Computed values

crystal & symmetry & method & result \\
\hline
CsRbLi2HfSe4 & P2 & r²SCAN & lowest Γ-point phonon frequency excluding acoustic modes (imaginary reported as negative) 23.80 cm^-1 \\
rhombohedral ordered CaTe$_{0.25}$Se$_{0.75}$ & R-3m, No. 166 & PET-OMat-S+D3(BJ) (machine-learned potential) & lowest Γ-point phonon frequency excluding acoustic modes (imaginary reported as negative) 68.70 cm^-1 \\
cubic Ti$_5$Pt$_3$ & Im-3m, No. 229 & PET-OMAD-S (machine-learned potential) & lowest Γ-point phonon frequency excluding acoustic modes (imaginary reported as negative) -46.48 cm^-1 \\
orthorhombic YCoAl$_2$ & Cmcm, No. 63 & PET-OMat-S (machine-learned potential) & lowest Γ-point phonon frequency excluding acoustic modes (imaginary reported as negative) 113.7 cm^-1 \\
tetragonal Sr$_2$MgAl & P4mm, No. 99 & HSE06 & lowest Γ-point phonon frequency excluding acoustic modes (imaginary reported as negative) 54.43 cm^-1 \\
C11b Cr2Al & I4/mmm & PET-OMat-S (machine-learned potential) & lowest Γ-point phonon frequency excluding acoustic modes (imaginary reported as negative) 224.1 cm^-1 \\
triclinic LiInSnTe$_3$Se & P1, No. 1 & PBEsol & lowest Γ-point phonon frequency excluding acoustic modes (imaginary reported as negative) 40.30 cm^-1 \\
triclinic MgPb$_3$Ga$_4$O$_{10}$ & P1, No. 1 & r²SCAN & lowest Γ-point phonon frequency excluding acoustic modes (imaginary reported as negative) 47.30 cm^-1; ε$_∞$ (isotropic average) 4.245; polarization-averaged long-wavelength refractive index 2.061 \\